{"compound": "Co", "space_group": "P63/mmc", "system": "in biaxial tension in (0001), equal strains in the plane, free along its normal", "method": "PBEsol", "in-plane Cauchy stress (σ_1 + σ_2)/2 under 12% biaxial strain [GPa]": 28.1, "in-plane Cauchy stress (σ_1 + σ_2)/2 under 14% biaxial strain [GPa]": 27.8, "in-plane Cauchy stress (σ_1 + σ_2)/2 under 16% biaxial strain [GPa]": 26.2}
{"compound": "LiTaO3", "space_group": "R3c", "system": "LiNbO3-type structure, in biaxial tension in (0001), equal strains in the plane, free along its normal", "method": "RPBE", "remark": "past the first instability in r2SCAN", "in-plane Cauchy stress (σ_1 + σ_2)/2 under 8% biaxial strain [GPa]": 8.38}